[r²SCAN+rVV10] ZnF2 in P-3m1, (0001) surface: semilocal ionisation energy = 9.28 eV, semilocal electron affinity = 4.65 eV